First-principles data

CrInO₂ [C2/m, #12], +1.5% isotropic strain within the (010) plane
functional: PBEsol
density of states within about 0.4 eV of the Fermi level: 0.409 states/eV per atom
largest spin moment on one atom: 2.642 μB
energy relative to the unstrained cell: 4.541 meV/atom
mean in-plane stress, positive in tension: 3.812 GPa

Bi₂Mg₂RbCs [P4mm, #99]
functional: PET-MAD-S 1.6 (machine-learned potential)
bulk modulus: 19 GPa

U₂NBiTe₂ [P4̄m2, #115]
functional: rVV10
magnetic moment: 0.85 μB/atom

Ca₃BaSe₄ [Cmmm, #65]
functional: HSE06
density: 4.131 g/cm³
mean distance to the nearest neighbour: 3.013 Å
lattice constant a: 8.682 Å
lattice constant b: 12.26 Å
lattice constant c: 4.330 Å
mean distance from the Se site to its 6 nearest neighbours: 3.068 Å

IrCo₃Ti₄As₄ [P4̄3m, #215]
functional: PET-OMat-S (machine-learned potential)
formation energy: -0.81 eV/atom

In₂Ta₃Te₆ [R32, #155]
functional: PET-MAD-S 1.6 (machine-learned potential)
lowest optical phonon at the zone centre (negative if imaginary): 31.39 cm⁻¹

Ni₂B (dinickel boride) [I4/mcm, #140], [001] axis strained by +1%, remaining dimensions unchanged
functional: PBEsol
density of states within about 0.2 eV of the Fermi level: 0.607 states/eV per atom
energy relative to the unstrained cell: 1.029 meV/atom
uniaxial stress, positive in tension: 3.874 GPa

Cu₃CaSi₂ [P6₃/mmc, #194]
functional: vdW-DF-cx
density of states within about 0.4 eV of the Fermi level: 0.336 states/eV per atom